First-principles data

InZn4Pt3La2 in P-4m2, neutral native lanthanum interstitial, vs. pure elements, 30 atoms/cell / GGA-PBEsol / energy of formation: 2.94 eV
Sn3ScMg2 in Cmmm / BEEF-vdW (remark: without LO-TO splitting) / highest-frequency Γ mode without LO–TO splitting: 202 1/cm